Simulation summary

According to DFT-r2SCAN, U2RuC2 (I4/mmm, tetragonal) (remark: doubtful) has an E_form of -0.38 eV atom⁻¹.
At the r2SCAN+D3(BJ) level, the Nb_{Mo}^× defect in NbMo2Si6 (C222, orthorhombic) (supercell of 36 atoms) shows an average DOS within approximately ±0.4 eV of the Fermi level of 0.263 states/eV per atom.
Experimentally, Mo2C (phase not stated) has a work function of 4.74 eV. According to HISS, the (10-10) surface of Mo2C (P-31m) (18.0 Å film) has a workfunction of 4.58 eV.
According to PET-OMat-S (machine-learned potential), the (10-10) surface of Ti3MoRh2 (P-3m1) (7.5 Å film) has a surface formation energy of 2.34 J/m^2.
At the DFT-PBEsol level, the P_{N} defect (next to 3 Hf and 3 Sc) in Sc4Hf3TaN8 (R-3m, rhombohedral) (substitution level 1/16) shows an average DOS within approximately ±0.4 eV of the Fermi level of 0.258 states/eV per atom.
At the DFT-PBEsol level, the Ge_{Sn} defect in Ni3Sn-type Mn3Sn (substitution level 1/6) shows an energy of substitution of -0.49 eV.
At the DFT-r2SCAN level, the V_{F}^× defect (next to 1 Ca, 8 F, 2 La and 1 Na) in NaCaLaF6 (P3, trigonal) (supercell of 27 atoms) shows a calculated maximum gap around the Fermi energy of 5.639 eV and a calculated highest occupied to lowest unoccupied eigenvalue gap of 1.267 eV.
According to DFT-PBEsol, Pd4Pt4Si (Cm, monoclinic) (remark: doubtful: the cell and its end members may not have kept one structure) has an E_mix (ref. Pd8Si and Pt8Si, both I4/mmm) of -15.45 meV atom⁻¹.
At the DFT-PBEsol level, Zr4TiC4N (Imm2) shows an E_form of -1.14 eV atom⁻¹.
At the vdW-DF level, ScMnPt2(100) surface (I4/mmm, tetragonal) (4.1 Å thick film) shows a workfunction of 3.73 eV.
At the DFT-PBEsol level, Mg3Pd4Sb (C2/m, monoclinic) shows an average DOS within approximately ±0.4 eV of the Fermi level of 0.325 states/eV per atom.
According to r2SCAN+rVV10, Ti3MoAl2 (P-3m1) has a mean atomic volume of 15.8 Å³ per atom.
According to DFT-r2SCAN, VMoO5 (vanadyl molybdate) (P4/n, tetragonal) (remark: doubtful) has an energy at which optical absorption first reaches 10 per micrometre of 1.869 eV, an optical reflectivity at a wavelength of 589 nm of 24.22 %, a 589 nm refractive index of 2.483, an absorption index k at 589 nm of 0.988, a 193 nm refractive index of 1.548 and an absorption index k at 193 nm of 1.303.
According to DFT-PBEsol, CrMnIrSi(110) surface (F-43m, cubic) (4.1 Å thick film) has a workfunction of 4.49 eV.
According to GAM, the I_{S} defect (site 2 of 2) in YAgS2 (P212121, orthorhombic) (substitution level 1/16) has a calculated maximum gap around the Fermi energy of 1.609 eV and a calculated highest occupied to lowest unoccupied eigenvalue gap of 0.000 eV.
At the DFT-r2SCAN level, CsAgS3 (C2/c, monoclinic) shows an E_form of -0.57 eV atom⁻¹.
According to GAM, the Cd_{Mg} defect in MgMoRh2 (P4/mmm, tetragonal) (substitution level 1/8) has an average DOS within approximately ±0.4 eV of the Fermi level of 0.736 states/eV per atom.
At the DFT-HSE06 level, a neutral Al vacancy (next to 9 Al and 2 Co) in FeCoAl12 (Amm2) (28-atom cell) shows an average DOS within approximately ±0.4 eV of the Fermi level of 0.234 states/eV per atom.
According to DFT (LDA), the Hg_{Al} defect (site 3 of 4) in Ga4Al4N7As (Cm, monoclinic) (12.5% Hg-doped) has an average DOS within approximately ±0.4 eV of the Fermi level of 0.028 states/eV per atom.
At the DFT-HSE06 level, the V_{Ag}^× defect in Mg6Ag2Ga (P-3m1, trigonal) (supercell of 36 atoms) shows an average DOS within approximately ±0.4 eV of the Fermi level of 0.266 states/eV per atom.
According to MS-PBEl, a (110) film of YZr2Ga (about 8 Å thick (on the ordered crystal's own axes), with Ta for the outermost Zr) has an average DOS within approximately ±0.2 eV of the Fermi level of 1.283 states/eV per atom.
According to DFT-r2SCAN, the (110) surface of BaGa2Al4 (Cmmm) (8.6 Å film) (remark: doubtful) has an average DOS within approximately ±0.2 eV of the Fermi level of 0.344 states/eV per atom.
According to PBEsol+SOC, Ir3Co(11-20) surface (R-3m, rhombohedral) (6.7 Å thick film) has a net magnetization of 0.46 Bohr magnetons per atom.
According to DFT-HSE06, a 2D sheet of NbWSnS6 has an average DOS within approximately ±0.4 eV of the Fermi level of 0.224 states/eV per atom.
At the r2SCAN+D3(BJ)+SOC level, the V_{Si}^× defect (site 4 of 5) in Ge4Si5C3 (P3m1, trigonal) (48-atom host supercell, chemical potentials taken from the elemental phases) (remark: doubtful: it includes the strain energy of another functional's geometry) shows an energy of formation of -0.46 eV.
According to N12, CuAlSTe(010) surface (Cc, monoclinic) (11.9 Å thick film) has a conduction band minimum below the vacuum level of 3.68 eV.
According to DFT-PBEsol, YScAg4(100) surface (Cmmm, orthorhombic) (10.2 Å thick film) has a workfunction of 3.85 eV.
At the HSEsol level, PbTe2(001) surface (Pa-3, cubic) (3.8 Å thick film) shows a calculated band gap of 0.00 eV.
According to DFT-PBEsol, LuAgSn (P31m, trigonal) has an average DOS within approximately ±0.4 eV of the Fermi level of 0.193 states/eV per atom.
At the PBEsol+DMFT level, Ca2RuAg3O6 (C2/m, monoclinic) (remark: not the ground state) shows a largest lasting magnetic moment of any d shell in the paramagnetic regime of 2.412 μ_B and a highest instantaneous on-site magnetic moment of the d electrons of 2.716 μ_B.
According to PBEsol+U, Sn2NiF6 (P-3, trigonal) has a calculated band gap of 3.27 eV.
At the DFT-r2SCAN level, Ti5CrN6 (C2/m, monoclinic) (remark: not the ground state; doubtful) shows a shear modulus (VRH average) of 194.0 GPa, an aggregate Young's modulus Y (VRH) of 475.7 GPa, a Poisson's ratio (Voigt–Reuss–Hill average) of 0.226, a longitudinal sound velocity v_l (polycrystalline) of 9.955 km s⁻¹, a polycrystalline transverse sound velocity of 5.923 km s⁻¹ and a Θ_D (elastic) of 925.3 K.